Computed values

| Compound | Symmetry | Case | Functional | Theoretical direct band gap [eV] |
|---|---|---|---|---|
| Ag5PS4Cl2 | Amm2 | - | DFT-HSE06 | 2.856 |
| Nb2TaK3O9 | Amm2, #38 | - | PBE0@PBE | 4.936 |
| Ta2ScLuO8 | Cm, #8 | - | DFT (LDA) | 3.677 |
| YLaNa2O4 | C2/m, #12 | [100] axis strained uniaxially by -1% | HSE06@PBE | 5.739 |